Calculated properties

| compound | space group | system | theory | remark | result |
|---|---|---|---|---|---|
| Na<sub>4</sub>SiGeS<sub>6</sub> | Cm | - | PBEsol+D3(BJ) | - | hole effective mass (harmonic mean over directions) 1.531 m_0 |
| HfSSe | C2/m | - | r2SCAN+rVV10 | - | hole effective mass (harmonic mean over directions) 0.314 m_0 |
| YScInN<sub>3</sub> | P2/m | - | DFT (PBEsol) | doubtful | hole effective mass (harmonic mean over directions) 0.413 m_0 |
| CdHgZnTe3 | Imm2 | - | DFT (PBEsol) | doubtful: the gap is so narrow that the bands may be inverted | hole effective mass (harmonic mean over directions) 0.070 m_0 |
| Sc<sub>2</sub>InAlGaN<sub>5</sub> | Cm | - | r2SCAN+D3(BJ) | - | hole effective mass (harmonic mean over directions) 0.532 m_0 |
| SrCaOsH6 | F-43m | - | DFT (PBE) | doubtful | hole effective mass (harmonic mean over directions) 6.206 m_0 |
| Cs<sub>4</sub>Hg<sub>2</sub>Te<sub>3</sub>S | Pm | - | PBE+D3(BJ) | doubtful | hole effective mass (harmonic mean over directions) 1.853 m_0 |
| Mo2SSe2Te | P21/m | - | DFT (PBE) | - | hole effective mass (harmonic mean over directions) 1.101 m_0 |
| ε-MoO<sub>3</sub> | - | - | rev-vdW-DF2 | doubtful | hole effective mass (harmonic mean over directions) 1.737 m_0 |
| 2H-WTe<sub>2</sub> | P6<sub>3</sub>/mmc | 2D sheet, 1 layer | DFT-LDA | - | hole effective mass (harmonic mean over directions) 0.404 m_0 |
| MgSn<sub>3</sub>O<sub>4</sub> | Pmm2 | - | PBE+D2 | - | hole effective mass (harmonic mean over directions) 0.656 m_0 |
| MgZnSi<sub>2</sub>O<sub>6</sub> | R3 | - | DFT (PBE) | doubtful | hole effective mass (harmonic mean over directions) 2.456 m_0 |
| InAl<sub>3</sub>As<sub>2</sub>Sb<sub>2</sub> | Pmm2 | - | DFT-LDA | - | hole effective mass (harmonic mean over directions) 0.151 m_0 |
| Ag<sub>4</sub>Ga<sub>4</sub>S<sub>6</sub>TeSe | P1 | - | PBEsol+D3(BJ) | - | hole effective mass (harmonic mean over directions) 0.264 m_0 |
| Sc<sub>3</sub>InSi<sub>4</sub>O<sub>14</sub> | C2 | - | DFT (PBE) | doubtful | hole effective mass (harmonic mean over directions) 2.996 m_0 |
| stishovite (SiO<sub>2</sub>) | P4<sub>2</sub>/mnm | - | DFT (PBEsol) | - | hole effective mass (harmonic mean over directions) 1.242 m_0 |
| MoSeTe | Cm | - | PBE+D3(BJ) | - | hole effective mass (harmonic mean over directions) 1.459 m_0 |
| Ba<sub>2</sub>SnTiO<sub>6</sub> | Amm2 | - | DFT (PBE) | doubtful | hole effective mass (harmonic mean over directions) 1.124 m_0 |
| BiSbSeTe2 | R3m | - | r2SCAN+D4 | - | hole effective mass (harmonic mean over directions) 0.076 m_0 |
| Ge2BiSbSe5 | Cm | - | r2SCAN meta-GGA | doubtful: the gap is so narrow that the bands may be inverted | hole effective mass (harmonic mean over directions) 0.171 m_0 |
| SiCO<sub>4</sub> | C222<sub>1</sub> | - | PBE+D3 | - | hole effective mass (harmonic mean over directions) 1.998 m_0 |
| Na<sub>2</sub>TaSbO<sub>6</sub> | P2<sub>1</sub>/c | - | DFT (PBE) | - | hole effective mass (harmonic mean over directions) 3.018 m_0; ΔE<sub>mix</sub> vs. Pnma NaTaO<sub>3</sub> and Pnma NaSbO<sub>3</sub> -10.96 meV atom⁻¹ |
| orthorhombic GeS | Pnma | 2D sheet, 4 layers | DFT (PBE) | doubtful | hole effective mass (harmonic mean over directions) 2.086 m_0 |
| MgCdGe<sub>2</sub>As<sub>4</sub> | I-4 | - | r2SCAN meta-GGA | - | hole effective mass (harmonic mean over directions) 0.136 m_0; max. Γ phonon freq. (computed cell) 294.5 cm^-1; ΔE<sub>mix</sub> vs. I-42d CdGeAs<sub>2</sub> and I-42d MgGeAs<sub>2</sub> -1.133 meV atom⁻¹ |